At the GGA-PBEsol level, Si₃VW₄ (space group I4/mcm) shows a bulk modulus B_0 of 274 GPa.